Task: estimate the r²SCAN result for Ca$_{4}$Ni$_{2}$RuC$_{5}$ (C2/m) (remark: the magnetic order is undecided).
Answer: net moment 0.0 μB/atom

Q: What does r2SCAN0 give for Zn$_{2}$Ge$_{3}$O$_{8}$ (P4$_{3}$32) (remark: without LO-TO splitting)?
A: The top optical phonon is 812 cm-1.

Task: estimate the HSE result for Cu$_{2}$MgGeTe$_{4}$ (I$\bar{4}$2m).
Answer: net moment 0.0 μB/atom

Task: estimate the r²SCAN result for YAlS3 (Pnma).
Answer: bulk modulus 74 GPa

Q: What does Boltzmann equation in r2SCAN+U give for MgNi$_{2}$F$_{6}$ (P4$_{2}$/mnm) (temperature: 300, grain: 20) (remark: without scattering by spins)?
A: The mean lattice thermal conductivity at 300 K by the Boltzmann equation in r2SCAN+U is 14.27 W/(m K), the lattice thermal conductivity in its worst direction at 300 K by the Boltzmann equation in r2SCAN+U is 12.61 W/(m K), the ratio of the best direction's lattice thermal conductivity to the worst's at 300 K by the Boltzmann equation in r2SCAN+U is 1.40 and the mean lattice thermal conductivity in r2SCAN+U at 300 K in grains of 20 nm is 6.32 W/(m K).

Task: estimate the r²SCAN result for MgBe$_{2}$Se$_{3}$ (Cmc2$_{1}$) (temperature: 300).
Answer: lattice thermal conductivity along c at 300 K by the Boltzmann equation in r2SCAN 21.14 W/(m K)

Task: estimate the r²SCAN result for SrGa$_{2}$(SeO$_{3}$)$_{4}$ (P$\bar{1}$).
Answer: theoretical band gap 4.7 eV

Task: estimate the r²SCAN result for La$_{2}$IrO$_{6}$ (P2$_{1}$2$_{1}$2$_{1}$).
Answer: volume 15 Å³/atom

Q: What does r2SCAN+rVV10 give for a (114)-oriented Li$_{2}$HgTl surface (P4/mmm)?
A: The work function is 3.3 eV.

Q: What does ensemble Monte Carlo (on r2SCAN's valleys corrected by HSE06) give for GaAl2P3 (Cc)?
A: The fall of the electrons' velocity between the field of its maximum and twice that field is 13 %, the maximum drift velocity of electrons is 1.31 10⁷ cm/s, the field at which electrons reach 90% of their maximum velocity is 68 kV/cm, the electron mobility along the field by Monte Carlo is 480 cm²/(V s), the mean energy of electrons at 100 kV/cm is 0.151 eV and the mean velocity of electrons over their first 50 nm at 100 kV/cm is 1.32 10⁷ cm/s.

Q: What does r2SCAN+rVV10 give for CdAlAsSe (Pmm2)?
A: The energy of formation is -0.6 eV/atom.

Q: What does HSE give for Cd$_{2}$MnTe$_{3}$ (Imm2)?
A: The theoretical least direct gap is 2.08 eV.